Calculated properties

| compound | space group | system | functional | remark | result |
|---|---|---|---|---|---|
| baddeleyite-type HfO₂ | - | Lu–vacancy defect pair (Lu_Hf–V_O), lowest-energy configuration for each charge state | r²SCAN | its two charges lie on unlike sites or axes; not checked against measurements | (-1/0) defect level above the top of the valence band 3.78 eV; pressure coefficient of the (0/-1) transition level relative to the valence band maximum 7 meV/GPa; ∂(E_CBM − ε(0/-1))/∂P -1 meV/GPa |
| atomic N adsorbed on Mo(110) precovered with 1.1 PhMe per nm² | - | slab area 1.75 × 10⁻¹⁴ cm² per cell | RPBE//rev-vdW-DF2 | the same calculation in rev-vdW-DF2 missed its lab check on clean surfaces; the clean surface's cell may differ in width | change in adsorbate binding energy from the clean surface (positive = weakened, negative = strengthened) 0.01 eV |
| sapphire (Al₂O₃) | - | La–vacancy defect pair (La_Al–V_O), spin-polarized, total moment 0 μB at charge state 0 and 1 μB at charge state -1 | HISS | such values missed their lab check | lattice relaxation energy in charge state 0, starting from the relaxed structure of charge state -1 1.35 eV; S (q = 0, from the q = -1 geometry) 29; energy of the effective phonon mode at charge 0, 1D configuration coordinate for the 0/-1 transition 38 meV; lattice relaxation energy in charge state -1, starting from the relaxed structure of charge state 0 1.39 eV; S (q = -1, from the q = 0 geometry) 29; energy of the effective phonon mode at charge -1, 1D configuration coordinate for the 0/-1 transition 39 meV |
| Si₃Ge in the P-4m2 structure with 3.12% substitution of Ge by Te (3.8×10²⁰ cm⁻³) | - | ordered alloy phase, periodic dopants in the neutral charge state, undoped r2SCAN lattice vectors, spin-orbit effects omitted | r²SCAN | not checked against measurements | rms electron–impurity matrix element times supercell volume at momentum transfer 0.57 Å⁻¹, 0.21 eV from the band edge 46 eV Å³ |
| gas-phase reaction Fe(iPr-amd)3 + H2O → Fe(OH)(iPr-amd)2 + HiPr-amd | - | iPr-amd: N,N'-diisopropylacetamidinato | transition-state theory on PBE0-D3(BJ) | not checked against measurements; a ground state's spin is unsure; the barrier from the reactants' complex may be much higher | decadic logarithm of the rate per molecule (s⁻¹) at T = 200 °C with 100 Pa of the co-reactant -0.6; decadic logarithm of the rate per molecule (s⁻¹) at T = 300 °C with 100 Pa of the co-reactant -0.2; decadic logarithm of the rate per molecule (s⁻¹) at T = 400 °C with 100 Pa of the co-reactant 0.0 |
| amorphous In-Ga-Zn oxide (In:Ga:Zn = 3:1:2) | - | O atom (bonded to 1 In and 2 Ga; 3.21 Å from the defect) at interstitial H (charge +1; as a hydroxyl; nearest metals Zn at 2.4 Å, Zn at 2.5 Å, Zn at 2.7 Å, Zn at 2.8 Å and Ga at 3.1 Å) | r²SCAN | not checked against measurements; a learned potential made the glass; without the cell's charged background, about 0.2 eV higher per unit of positive charge; with the core hole its sign may differ | O 1s XPS binding energy shift (initial-state approximation) referenced to the mean of all O sites in the defect-free film 0.23 eV; initial-state chemical shift of the O 1s XPS binding energy from the same atom's defect-free value 0.10 eV |
| arsenic vacancy (V_As) close to the interface of indium-terminated InAs(001) with HfO₂ | - | d = 8.1 Å from interface 1 on the InAs side, upper InAs (001) face with cation termination contacting HfO₂, 4×In coordination | HSE06 | one site in one model; one charge is only metastable; this method missed its lab check | defect transition level above the valence band of InAs for charge +3 → +2, without lattice relaxation after the transition 0.80 eV; structural relaxation energy after vertical charging, q = +3 to q = +2 0.45 eV; defect transition level above the valence band of InAs for charge +2 → +3, without lattice relaxation after the transition -0.34 eV; structural relaxation energy after vertical charging, q = +2 to q = +3 0.70 eV; ΔQ between the relaxed geometries of charge states +3 and +2 8.8 amu^½ Å |
| WS₂ in the monolayer limit | - | one impact of a neutral 25 eV Ar atom, perpendicular impact 0.1 Å from the topmost W atom, incidence line passing top-layer S atoms at 1.77 Å and 1.80 Å, substrate T = 0 K, depth referenced to the highest host atom, negative values above it | r2SCAN molecular dynamics | one trajectory, not a mean | projectile d_NN (t = 1.2 fs) 3.72 angstrom; projectile d_NN (t = 7.1 fs) 3.16 angstrom; projectile d_NN (t = 13.1 fs) 2.65 angstrom; projectile d_NN (t = 19.4 fs) 2.24 angstrom; projectile d_NN (t = 27.1 fs) 2.04 angstrom; projectile d_NN (t = 38.6 fs) 1.85 angstrom |
| amorphous Ga-Zn-O with Ga:Zn = 1:2 | - | Zn atom (bonded to 4 O at 1.91 to 2.06 Å) (the highest in coupling of 3 such), defect-free, melt-quenched sample 4 | r2SCAN with semicore states | such values missed their lab check; a learned potential made the glass | ⁶⁷Zn quadrupolar coupling constant C_Q 22.0 MHz |
| near-interface C_O plus H in an a-Al₂O₃/a-InGaZnO₄ stack | - | 1.2 Å into the a-InGaZnO₄ from interface 1 | HSE06 | one site in one model; one charge is only metastable; the glass itself may hold the carrier; the passivant doesn't stay bonded at the defect; includes a wider rearrangement of the stack; an unsure charge correction; its depth differs with its charge; this method missed its lab check | defect level (+7/+6) above E_V of a-InGaZnO₄ 3.51 eV |
| bare TiN(100) surface | - | Si atom (bonded to Ti of the surface) of intact adsorbed SiI4, at a coverage of 0.86/nm² | r2SCAN on r2SCAN+rVV10 geometries | partly dissociated, with a bond stretched by over 18%; at best metastable, as a reacted form is lower | Bader atomic charge q(Si) in the electronic ground state 0.41 e; final-state Bader charge of Si, including the core-hole charge 0.00 e; Bader electrons gained by the adsorbate upon core-hole creation (overestimates the charge transfer) 1.05 |
| amorphous InGaZnO_x (In/Ga/Zn molar ratio 2/1/3) | - | Zn atom (bonded to 4 O; to 5 O without the defect; 2.44 Å from the defect) at an O vacancy (charge 0; the missing O was bonded to 1 Ga and 3 Zn; nearest metals Ga at 1.6 Å, Zn at 1.7 Å, Zn at 1.9 Å, Zn at 2.4 Å and Zn at 3.4 Å) | r²SCAN | such values missed their lab check; a learned potential made the glass | ⁶⁷Zn quadrupolar coupling constant C_Q -19.2 MHz; EFG tensor asymmetry 0.73 |
| α-cristobalite SiO₂(101) surface with 4.9 single silanol groups per nm² | - | band of the N-C stretch of CH2 bonded to C and N (mixed with the N-C stretch of CH3 bonded to N; one mode per cell) at the reacting site before the step O-Hf(NEtMe)(OH)2* + H2O → O-Hf(OH)3* + HNEtMe (earlier: Hf(NEtMe)4 binds at O-H and loses NEtMe as HNEtMe, then H2O replaces the grafted group's NEtMe with OH, releasing HNEtMe (twice)), computational cell 1.6 nm² in area | PBEsol | - | average length of the bonds undergoing the stretching vibration 1.453 angstrom |
| nitrided SiO₂ film on the polar 4H-SiC surfaces | - | interstitial H (charge -1; 3.1 Å into the amorphous SiO2 from the interface at the Si face (0001) of 4H-SiC; nearest its centre are H at 0.0 Å, Si at 1.5 Å and O at 2.2 Å) in a stack | PBEsol on HSE06 geometries | atoms' shifts narrowly missed their lab check; one small model of the interface | defect-induced initial-state Si 2p core-level shift for one atom 1.5 Å from the defect center -1.21 eV; defect-induced initial-state O 1s core-level shift for one atom 2.2 Å from the defect center -1.36 eV; defect-induced initial-state O 1s core-level shift for one atom 2.3 Å from the defect center -1.52 eV; defect-induced initial-state O 1s core-level shift for one atom 2.4 Å from the defect center -1.20 eV; defect-induced initial-state Si 2p core-level shift for one atom 2.5 Å from the defect center -0.93 eV; defect-induced initial-state O 1s core-level shift for one atom 2.6 Å from the defect center -0.66 eV |
| CHCCHCCH on Ir(100) | - | - | optB88-vdW//rev-vdW-DF2 | the same calculation in rev-vdW-DF2 missed its lab check | reaction energy of formation from gaseous CH₄ and gaseous H₂ 4.34 eV |
| heavily sulfur-doped GaAlAs₂ (P-4m2) with 6.25% arsenic-site substitution (1.4×10²¹ cm⁻³) | - | ordered alloy phase, periodic dopants in the neutral charge state, undoped r2SCAN lattice vectors, spin-orbit effects omitted | TASK on r2SCAN geometries | the same calculation in HSE06 missed its lab check | rigid-band electron optical effective mass of the undoped host at equal carrier density 0.382 m₀; unscreened plasma energy of the undoped host in the rigid-band approximation at the same electron concentration 2.22 eV |
| aqueous [MoO3(C6H5O)(OH)]²⁻ | - | distorted trigonal bipyramidal, singlet, ligand bound by 1 phenolic O; ligand, in any protonation state: phenolate | B3LYP-D4/C-PCM with no outer waters | - | highest harmonic frequency 3730 cm⁻¹ |
| TaBr₂Cl₃ + HCl → TaBrCl₄ + HBr (gas-phase protonolysis) | - | - | transition-state theory with Eckart tunneling on PBE0-D3(BJ)//ωB97X-D3(BJ) | the same calculation in ωB97M-V missed its lab check on rates | log₁₀[k_∞(100 °C)/(cm³ molec⁻¹ s⁻¹)] -14.8; log₁₀[k_∞(200 °C)/(cm³ molec⁻¹ s⁻¹)] -14.5; log₁₀[k_∞(300 °C)/(cm³ molec⁻¹ s⁻¹)] -14.3; log₁₀[k_∞(400 °C)/(cm³ molec⁻¹ s⁻¹)] -14.1 |
| gas-phase dissociation SeMePh⁻ (in loosely held pieces) → SeMe + Ph⁻ | - | - | ωB97M-V//ωB97X-D3(BJ) | not checked against measurements; the ion is at best metastable | dissociation energy D_0 1.77 eV |
| thermal ALD Ni from Ni(Me-amd)2 with successive O₂ and NH₃ exposures on Ni(111) | - | doses: 10 Pa for 2 s then 100 Pa for 10 s then 100 Pa for 10 s, with 5 s purges, Me-amd: N,N'-dimethylacetamidinate | a mean-field microkinetic model on optB88-vdW//rev-vdW-DF2 (worse than guessing on published processes) | this model missed its lab check; the model has no sink for the precursor's carbon, so any that stays limits growth; no sign that the precursor is stable; saturation is unsure, as dense layers rebuild the surface | highest temperature of the ALD window, scanned from 50 to 400 °C 400 °C |
| diffusion of the interstitial H along the (011) twin boundary in C54 TiSi₂ | - | a, b, c in order of increasing length | RPBE | not checked against measurements | energy barrier to migration along [100] 0.86 eV; energy barrier to migration along [011̄] 0.77 eV; excess migration barrier over bulk for the easiest direction 0.38 eV; migration barrier in the easiest direction minus the bulk's, plus the segregation energy -0.05 eV |
| CO/Ni₂Al₃(101̄1) adlayer system with Al termination | - | slab area 1.21 × 10⁻¹⁴ cm² per cell | rev-vdW-DF2 | not checked against measurements; a forced packing, past saturation | average binding energy per adsorbate at 13.2 per nm², with negative meaning bound -0.66 eV |
| vapor-phase ligand metathesis of Ta(CH₃O)₅ with Si₂H₆ giving TaH(CH₃O)₄ and CH₃OSiH₂SiH₃ | - | - | ωB97M-V//ωB97X-D3(BJ) | - | κ_Eck at 100 °C for the highest-lying TS 1; κ_Eck at 200 °C for the highest-lying TS 1; κ_Eck at 300 °C for the highest-lying TS 1; κ_Eck at 400 °C for the highest-lying TS 1 |
| hexagonal Ru | P6₃/mmc | (0001) cleavage through a layer of substitutional Y on Ru sites, Γ_Y = 3.95 nm⁻² (1 per 4 primitive 2D cells), cell charge q = 0, cleavage between atomic planes spaced by 2.13 Å, pre-cleavage state with Y in the host | r²SCAN | - | Bader charge on Y 1.46 e; d_min(Y-Ru) 2.704 angstrom; expansion perpendicular to the sheet 0.22 angstrom |
| anatase TiO₂ | I4₁/amd | interstitial Pt (Ptᵢ) diffusion, path: the lowest for long-range travel, charge +2 | r²SCAN | not checked against measurements | barrier height for migration 1.70 eV; migration volume (positive if pressure raises the barrier) 4.3 Å³; dE_m/dε for in-plane biaxial strain, (001) plane (ε > 0 in tension) -1 meV/%; minimum strain derivative of the migration barrier over orientations, uniaxial stress along [100] (tensile strain positive) -71 meV/%; maximum strain derivative of the migration barrier over orientations, uniaxial stress along [100] (tensile strain positive) 70 meV/% |
| gaseous Ga(NH2)2 | - | name: diamidogallium | G0W0@ωB97X-D3(BJ)//ωB97X-D3(BJ) | not checked against measurements | IE of occupied level 13, numbered from the top with degenerate levels merged 25.4 eV; IE of occupied level 14, numbered from the top with degenerate levels merged 26.0 eV; IE of occupied level 15, numbered from the top with degenerate levels merged 26.6 eV; IE of occupied level 16, numbered from the top with degenerate levels merged 26.6 eV |
| cubic NiAl | Pm3̄m | Ca-on-Ni substitution | r²SCAN | - | Bader charge on Ca 1.01 e; atomic magnetic moment of calcium 0 μB; relaxation volume 18.1 Å³; d_min(Ca-Al) 2.69 angstrom; d_min(Ca-Ni) 2.86 angstrom |
| gaseous Ni(O)H | - | name: hydridooxonickel | binary-encounter-Bethe (BEB) theory on G0W0 levels//ωB97X-D3(BJ) | not checked against measurements; a ground state's spin is unsure | total ionisation cross section σ_ion for 100 eV electrons 5.42 Å²; total ionisation cross section σ_ion for 200 eV electrons 4.99 Å²; total ionisation cross section σ_ion for 500 eV electrons 3.44 Å²; total ionisation cross section σ_ion for 1000 eV electrons 2.25 Å² |
| monoclinic Ga₂O₃ | - | S–Zn defect pair (S_O–Zn_Ga), charge 0, spin 1/2, on the Ga site with 4 O at a mean 1.84 Å and the O site with 3 Ga at a mean 1.91 Å, about Cs symmetry, nucleus: O with 3 Ga at 1.84 to 1.94 Å, 3.08 Å from the atom with the most spin, mean of 2 alike | DD-PBE0 on HSE06 geometries | this charge is never the stable one | ¹⁷O Fermi contact term -6.00 MHz; axial component of the ¹⁷O hyperfine tensor, (A∥ − A_iso)/2 -3.30 MHz; e²qQ/h for ¹⁷O 6.87 MHz; integrated spin magnetization in the atom's Voronoi volume 0.019 electrons |
| a Ge vacancy near the interface of HfO2 on Ge(001) | - | 1.8 Å into the Ge from interface 1, the upper (001) face of Ge against HfO2, at a site bonded to 4 Ge | HSE06 | one site in one model; the defect moves or rebonds away from this site | total spin moment in charge state +3 1 μB; nearest Ge–Ge spacing across the vacancy for q = +3 3.36 angstrom; peak single-atom spin from Hirshfeld population analysis, on Ge, in the +3 charge state 0.49 μB |
| interstitial O in amorphous InGaZnO4 of low density (4.75 g/cm³) | - | at a site where it rests at charge 0 as a peroxide ion, with O bonded to In at 2.17 Å, In at 2.25 Å, and O bonded to Zn at 2.09 Å, In at 2.16 Å | HISS | a learned potential made the glass; not checked against measurements, and a related check on crystals missed; a single hole may be bound too weakly; one site in one model; includes a lasting rearrangement of the glass | (-1/0) defect level below the bottom of the conduction band 0.60 eV; (-2/-1) defect level above the top of the valence band 1.49 eV |
| cubic C | Fd3̄m | Al–Al defect pair (Al_C–Al_C), charge +1, spin 1/2, about Cs symmetry, nucleus: Al with 6 C at 1.86 to 2.30 Å and 1 Al at 2.19 Å, part of the defect, 1.94 Å from the atom with the most spin | r2SCAN on HSE06 geometries | - | quadrupole coupling constant C_Q(²⁷Al) -12.7 MHz; integrated spin magnetization in the atom's Voronoi volume 0.043 electrons |